Simulation summary

amorphous GaZnO_x (Ga/Zn = 1/5), Zn atom (neighbours O at 1.87, 1.93 and 1.96 Å; nearest metal Zn at 2.72 Å; 2.69 Å from the defect) at an O vacancy (charge +2; the missing O was bonded to 4 Zn; nearest metals Zn at 2.1 Å, Zn at 2.6 Å, Zn at 2.7 Å, Zn at 2.8 Å and Zn at 3.4 Å) by HSE06 ΔSCF on r2SCAN geometries (remark: not checked against measurements; a learned potential made the glass; without the cell's charged background, about 0.2 eV higher per unit of positive charge) => ΔBE(Zn 2p) relative to the Zn mean in the defect-free film 0.94 eV
amorphous In-Zn oxide (In:Zn = 1:3), Zn atom (neighbours O at 1.86, 1.87 and 1.94 Å; nearest metal Zn at 3.03 Å; 2.13 Å from the defect) at an O vacancy (charge +2; the missing O was bonded to 1 In and 3 Zn; nearest metals Zn at 2.1 Å, Zn at 2.1 Å, In at 2.5 Å, Zn at 2.8 Å and In at 3.3 Å) by HSE06 ΔSCF on r2SCAN geometries (remark: not checked against measurements; a learned potential made the glass; without the cell's charged background, about 0.2 eV higher per unit of positive charge) => ΔBE(Zn 2p) relative to the Zn mean in the defect-free film 0.92 eV